[r²SCAN] cubic SnPu3C (space group Pm-3m): magnetic moment at the Pu site = 4.51 Bohr magnetons, magnetic moment at the Sn site = -0.27 Bohr magnetons, magnetic moment at the C site = -0.45 Bohr magnetons
[r²SCAN] cubic PdBaSi (space group P2_13): V_zz(Ba) = -6.22 ×10²¹ V/m², asymmetry parameter of the electric field gradient at Ba = 0.00, size of the Ba NMR quadrupolar coupling C_Q = 35.5 MHz, highest NQR transition frequency for Ba = 17.7 MHz, V_zz(Si) = 3.37 ×10²¹ V/m², asymmetry parameter of the electric field gradient at Si = 0.00
[r²SCAN] cubic SnZnRhLi (space group F-43m): average volume per atom = 15.1 Å³/atom
[r2SCAN+U+rVV10] Pb2MnSnCl8 (space group P2/m): energy above hull (E_hull) = 70 meV atom⁻¹, mass per unit volume = 4.21 g/cm3, ΔE_f with SOC = -1.264 eV atom⁻¹
[r2SCAN+rVV10] orthorhombic La4SbNSe2 (space group Cmcm): d_NN(La–N) = 2.29 Å, d_NN(La–Se) = 3.01 Å, d_NN(La–Sb) = 3.34 Å
[r²SCAN] tetragonal Y8Ge5S (space group I-4): worst-axis ρ_0λ = 45.6 ×10⁻¹⁶ Ω m², transport spin polarization = 89 %
[r2SCAN+U+rVV10] monoclinic VKCs2I6 (space group C2/m): magnetic moment at the V site = 1.99 Bohr magnetons
[r2SCAN+rVV10 shifted to the HSE06 gap] FrVS2 (space group C2/c): n_∞ = 2.25, ε_inf = 5.06, real refractive index (589 nm) = 2.43, zero-frequency electronic birefringence Δn(0) = 0.558, Δn at 589 nm = 0.705, direct absorption onset at α = 1 μm⁻¹ = 1.79 eV
[r2SCAN with spin–orbit coupling] Fe3GaAs (space group P-6m2): MCA constant = 0.49 MJ/m³, magnetocrystalline anisotropy energy = 0.071 meV per magnetic atom, magnetocrystalline anisotropy field μ₀H_A = 0.99 T, hardness parameter κ = 0.63, theoretical (BH)_max = 310 kJ/m³, spin-only saturation magnetization μ₀M_s = 1.25 T
[r²SCAN] Ca3Ni2Cu2As4 (space group P-3m1): real relative permittivity (n² − k²) at 633 nm = 0.96, ε_2 at 633 nm = 9.4
[r²SCAN] SrCoNiSi2 (space group I-4m2): elastic constant C11 = 199 GPa, elastic constant C12 = 25.0 GPa, elastic constant C13 = 47.1 GPa, elastic constant C33 = 73.1 GPa, elastic constant C44 = 75.6 GPa, elastic constant C66 = 60.8 GPa
[r2SCAN+rVV10] orthorhombic AlPSe4 (space group I222): K/μ = 2.14, longitudinal sound velocity = 2.58 km/s, speed of sound (transverse waves) = 1.39 km/s, average sound velocity = 1.55 km/s, Debye characteristic temperature = 152 K, κ_min = 0.32 W/mK
[r²SCAN] orthorhombic NaBH4 (space group Pnma): V_zz(Na) = 0.174 ×10²¹ V/m², asymmetry parameter of the electric field gradient at Na = 0.30, size of the Na NMR quadrupolar coupling C_Q = 0.437 MHz, highest NQR transition frequency for Na = 0.222 MHz, V_zz(B) = -0.055 ×10²¹ V/m², asymmetry parameter of the electric field gradient at B = 0.56
[r²SCAN] cubic IrMn3Si (space group P2_13): magnetic moment at the Ir site = 0.06 Bohr magnetons, magnetic moment at the Si site = -0.05 Bohr magnetons
[r2SCAN shifted to the HSE06 gap] monoclinic AmY3S6 (space group P2_1/m): calculated E_onset − E_g = 0.00 eV, direct absorption onset at α = 10 μm⁻¹ = 1.27 eV, absorption coefficient at 589 nm from direct transitions = 5.6 per μm, ideal solar cell efficiency for a 0.5 μm thick absorber with direct absorption only = 33.1 %
[r2SCAN shifted to the HSE06 gap] tetragonal TbPrLi2O2Se2 (space group P4mm): refractive index at 589 nm (E ⊥ c) = 2.37, n (E ∥ c, λ = 589 nm) = 2.27
[r²SCAN] tetragonal Pd5LaCaGe2 (space group P4/mmm) (remark: metallic, and in good metals electrons carry most of the heat): K/μ = 3.12, longitudinal sound velocity = 4.22 km/s, speed of sound (transverse waves) = 2.00 km/s, average sound velocity = 2.25 km/s, Debye characteristic temperature = 252 K, κ_min = 0.65 W/mK
[r²SCAN] hexagonal GaNiNb (space group P-6m2): 450 nm reflectance = 54 %, 550 nm reflectance = 56 %, 633 nm reflectance = 55 %, 650 nm reflectance = 55 %
[r2SCAN+rVV10] RbTl2HoBr6 (space group R3): effective mass of conduction electrons within the a–b plane = 1.6 m0, electron effective mass along the c axis = 0.91 m0
[r²SCAN] tetragonal Zn4Cu4Ni (space group I4/mmm) (remark: metallic, and in good metals electrons carry most of the heat): K/μ = 3.02, longitudinal sound velocity = 4.78 km/s, speed of sound (transverse waves) = 2.29 km/s, average sound velocity = 2.58 km/s, Debye characteristic temperature = 333 K, κ_min = 0.98 W/mK
[r2SCAN+U+rVV10] cubic MoTlCs2Br6 (space group Fm-3m): electron density-of-states effective mass = 6.3 m0, N_c at room temperature = 3.9e+20 cm^-3, energy separation to the next conduction band of the same spin = 0.00 eV, hole mass = 0.47 m0, hole DOS effective mass = 1.1 m0, 300 K effective density of valence-band states N_V = 3e+19 cm^-3
[GW (G0W0@r2SCAN)] spinel Mn2CdO4: calculated VBM–CBM gap = 2.33 eV
[r2SCAN+rVV10] monoclinic Ga2Cs2As2O (space group C2/m): average electron effective mass = 0.31 m0
[r2SCAN shifted to the HSE06 gap with spin–orbit coupling] orthorhombic IOF3 (space group P2_12_12_1): direct absorption onset at α = 1 μm⁻¹ = 4.61 eV, calculated E_onset − E_g = 0.08 eV, direct absorption onset at α = 10 μm⁻¹ = 5.09 eV, absorption coefficient at 589 nm from direct transitions = 0.00 per μm, ideal solar cell efficiency for a 0.5 μm thick absorber with direct absorption only = 0.0 %
[r²SCAN] SrCaCu (space group C2/m): DOS at E_F = 0.73 per eV per atom
[r²SCAN] monoclinic GaAu3La3 (space group C2/m): plasma energy ħω_p = 2.56 eV, v_F,rms = 2.73 ×10⁵ m/s, resistivity–mean free path product (ρλ) = 22.6 ×10⁻¹⁶ Ω m², minimum unscreened plasma frequency = 1.87 eV, largest intraband plasma frequency = 3.34 eV, ρ_0λ along the best axis = 14.0 ×10⁻¹⁶ Ω m²
[r²SCAN] orthorhombic Al4Au3Ca2Si2 (space group Cmmm): elastic constant C11 = 120 GPa, elastic constant C12 = 90.0 GPa, elastic constant C13 = 65.2 GPa, elastic constant C22 = 168 GPa, elastic constant C23 = 59.6 GPa, elastic constant C33 = 132 GPa
[HSE] Cs2KTiBr6 (space group Immm): maximum absolute local magnetic moment on Ti (atomic-sphere integration) = 0.86 Bohr magnetons
[r2SCAN with spin–orbit coupling] monoclinic YTlSi2O6 (space group C2/c): VB spin splitting = 0.00 meV, linear-in-k valence-band spin-splitting parameter = 0.00 eV Å, spin-splitting energy ΔE (CB) = 0.00 meV, conduction-band spin-splitting coefficient α = 0.00 eV Å
[r2SCAN+U] monoclinic FeP4O12 (space group C2/c): formation energy per atom = -2.11 eV atom⁻¹
[r2SCAN+U] CaZnFe(AsO4)2(O2) (space group P-1): avg. spin mag. moment per Fe (own + induced) = 4 Bohr magnetons
[r²SCAN] triclinic LiGeSe2 (space group P-1): d_NN(Ge–Se) = 2.30 Å, d_NN(Li–Se) = 2.74 Å